aqueous [Ce(HPO4)(H2O)8]⁺, tricapped trigonal prismatic, doublet, ligand bound by 1 phosphoryl O, protonated at phosphoryl O; ligand, in any protonation state: phosphate by B3LYP-D4/C-PCM with no outer waters → bond length from Ce to the ligand's phosphoryl O 2.423 Å, distance from Ce to the nearest coordinated water oxygen 2.611 Å, greatest cerium–oxygen bond length to an aqua ligand 2.659 Å